Calculated properties

A (100)-oriented slab of Pt3Ti (approx. thickness 8 Å, Ni instead of the outermost Pt) was studied in DFT-r2SCAN, where its density of states within about 0.2 eV of the Fermi level equals 1.007 states/eV per atom.
The (10-10) surface of Au2V4CN in P-3m1 (10.1 Å thick layer) was studied in DFT-r2SCAN, where its density of states within about 0.2 eV of the Fermi level equals 0.768 states/eV per atom.